Simulation summary

Calculations on a Si atom (bonded to 3 O at 1.59 Å and 1 Cl at 2.12 Å; bonded to the added Cl; 1.8 Å into the amorphous SiO2 from the interface) at an O vacancy with added Cl (charge +1; 0.4 Å into the amorphous SiO2 from the interface) in a stack of model 2 of the amorphous SiO2/amorphous InGaZnO4 heterostructure with r2SCAN ΔSCF on HSE06 geometries (remark: atoms' shifts narrowly missed their lab check; one small model of the interface; includes a wider rearrangement of the stack; the frozen core made Si's shifts 12% too large in test molecules) yield a XPS binding-energy shift of Si 2p from the same atom's defect-free value of 0.80 eV.
Calculations on initially bare NbN(100), after replacing 1.3 N per nm² by 3 Cl each (0.78 nm² surface cell) with r2SCAN+rVV10 yield an electronic work function of 5.25 eV and a work-function difference, modified minus unmodified surface of 2.08 eV.
Calculations on a Ga atom (bonded to 4 O; 3.61 Å from the defect) at an O vacancy (charge 0; the missing O was bonded to 3 Ga; nearest metals Ga at 1.5 Å, Ga at 1.7 Å, Ga at 1.9 Å, Ga at 3.6 Å and Ga at 3.6 Å) in amorphous In-Ga oxide (In:Ga = 1:5) with LAK on r2SCAN geometries (remark: such values missed their lab check; a learned potential made the glass) yield a gallium-71 quadrupolar coupling C_Q of -17.2 MHz.
Calculations on the reaction AlH(CH3)2* → AlH(CH3)* + CH3* on Al-terminated RuAl(100) precovered with 1.9 dmbd per nm² (1.61 nm² cell, dmbd: 2,3-dimethylbutadiene) with optB88-vdW//rev-vdW-DF2 (remark: this method puts whole depositions too far uphill; the program warned about an electronic state) yield a reaction energy for separately adsorbed reactants and products of 0.01 eV.
Calculations on the gas-phase dissociative electron attachment e⁻ + MnCp(CO)2(PH3) → MnCp(CO)2⁻ + PH3 with r2SCAN-D4//ωB97X-D3(BJ) (remark: not checked against measurements; the double hybrid and the other functionals disagree) yield a thermodynamic threshold (T = 0 K) of 0.13 eV.
With DD-PBE0 on HSE06 geometries, we obtain for substitutional Hf on the Al site (HfAl) in wurtzite aluminum nitride (charge -1, spin 1, about Cs symmetry, nucleus: Al with 4 N at 1.90 to 1.94 Å, 2.9 Å from the atom with the most spin, mean of 2 alike) (remark: the ground state is unsure) a quadrupole coupling constant CQ(²⁷Al) of -3.65 MHz and a spin density integrated over the atom's Voronoi cell of 0.159 electrons.
With HSE06 on r2SCAN+rVV10 geometries, we obtain for tetragonal HfO2:Si,Ce (P42/nmc, 6.25% Si and 6.25% Ce relative to all cations) (zero stress, one Hf28Si2Ce2O64 special quasirandom structure (SQS)) (remark: the same calculation in r2SCAN+rVV10 missed its lab check; the tetragonal cell is distorted, and is tetragonal only on average) an energy relative to the polar orthorhombic Pca2_1 phase of -59.3 meV per formula unit.
With DFT-r2SCAN, we obtain for substitutional W on the Si sublattice paired with a single Si vacancy in tungsten disilicide (I4/mmm) (remark: not checked against measurements; uses lower magnetic states in which it wasn't relaxed; may not be converged with the cell's size) a pair binding energy (Si vacancy and W on Si's site, isolated defects minus complex) of 1.84 eV.